DFT results

With PBEsol on HSE06 geometries, we obtain for an Os_Ga center in monoclinic InGaZnO₄ (No. 10) (Ga and Zn ordered in rows, charge +2, spin 1/2, about Cs symmetry, nucleus: Zn with 4 O at 1.92 to 2.05 Å, 3.26 Å from the atom with the most spin, mean of 2 alike) a quadrupole coupling constant of ⁶⁷Zn of 13.5 MHz and a net spin within the atom's Voronoi cell of 0.007 electrons.
Calculations on In on Zn's site next to a vacancy of Zn in wurtzite ZnO (P63mc) (charge 0, spin 1/2, about C1 symmetry, nucleus: Zn with 4 O at 1.94 to 2.00 Å, 2.0 Å from the atom with the most spin) with PBEsol on HSE06 geometries yield a quadrupole coupling constant of ⁶⁷Zn of 11.5 MHz and a net spin within the atom's Voronoi cell of 0.013 electrons.